DFT results

Calculations on the monoclinic RbSTl (1 1 0) surface in #12 (film thickness 4.2 Å) with DFT (LDA) yield an ionization potential of 3.83 eV.

With DFT-r2SCAN, we obtain for the trigonal CF2N2Sr2 (11-20) surface in #164 (film thickness 10.0 Å) an ionization potential of 4.07 eV.

Calculations on the (100) surface of BeHg3S4 in I-42m (5.6 Å film) with N12 yield an ionization potential of 5.95 eV.

With HSE12s+SOC, we obtain for the CaAl2Si2-type As2BaMg2 (11-20) surface (film thickness 11.2 Å) an ionization potential of 4.29 eV.

Calculations on the orthorhombic HgS3Zn2 (0 1 0) surface in #43 (film thickness 17.6 Å) with DFT-r2SCAN yield an ionization potential of 6.13 eV.

With HSEsol, we obtain for the trigonal CdMg2O4Zn (11-20) surface in #156 (film thickness 6.7 Å) an ionization potential of 6.49 eV.

With DFT-r2SCAN, we obtain for the (100) surface of CaMgSb in I4/mmm (4.4 Å film) an ionization potential of 3.54 eV.

With vdW-DF3-opt1, we obtain for the tetragonal Ba2I2MgS2 (1 0 0) surface in #139 (film thickness 5.0 Å) an ionization potential of 5.77 eV.

With DFT-r2SCAN, we obtain for a (11-20) slab of trigonal cesium hexafluoroplatinate(IV) (Cs2PtF6) in #164 (film thickness 6.2 Å) an ionization potential of 6.20 eV.

With optB88-vdW, we obtain for the anti-PbCl2-type rubidium telluride (0 1 0) surface (film thickness 8.2 Å) an ionization potential of 3.45 eV. When Rb2Te (phase not stated) is measured, the ionisation energy is 3.7 eV (photoemission threshold).

Calculations on the (11-20) surface of CsICl6 in R-3m (10.0 Å film) with DFT-HSE06 yield an ionization potential of 7.71 eV.

With DFT-HSE06, we obtain for the point defect N_O (next to 2 Ge and 1 Pd) in a sheet of GeO6Pd2 (substitution level 1/30) (remark: doubtful) an ionization potential of 9.15 eV.

With DFT-r2SCAN, we obtain for a (010) surface slab of chromium(III) oxide (Cr2O3) (around 8 Å in thickness) (remark: not the ground state) an ionization potential of 4.43 eV.

With MGGAC, we obtain for the rhombohedral AuBrCa2O2 (11-20) surface in #166 (film thickness 9.4 Å) an ionization potential of 4.52 eV.

With HSE12s, we obtain for a nanosheet of Cl6Cu2Te an ionization potential of 7.14 eV.

With MS-B86bl, we obtain for the (010) surface of Mg2Cd3S2Se3 in Cm (8.4 Å film) an ionization potential of 6.02 eV.

Calculations on the (010) surface of Mg2CdHgSe4 in Cm (6.4 Å film) with DFT (LDA) yield an ionization potential of 5.97 eV.

Calculations on the (010) surface of ScVO4 in P2/c (5.2 Å film) with MS1 yield an ionization potential of 7.95 eV.

Calculations on the rhombohedral Ga4InP5 (11-20) surface in #160 (film thickness 5.9 Å) with DFT (LDA) yield an ionization potential of 5.56 eV.

With DFT-HSE06, we obtain for the (110) surface of GaTaO4 in C2/m (10.8 Å film) an ionization potential of 8.06 eV.

With DFT-r2SCAN, we obtain for the rhombohedral GdO2Rb (11-20) surface in #166 (film thickness 3.5 Å) an ionization potential of 3.50 eV.

With DFT-HSE06, we obtain for the trigonal HfN2Zn (11-20) surface in #156 (film thickness 8.1 Å) an ionization potential of 4.88 eV.

Calculations on the tetragonal HgSe2Zn (1 1 0) surface in #122 (film thickness 8.3 Å) with N12-SX yield an ionization potential of 5.87 eV.

With DFT-r2SCAN, we obtain for a neutral In vacancy in a sheet of InCrS3 (20-atom cell) (remark: doubtful) an ionization potential of 6.60 eV.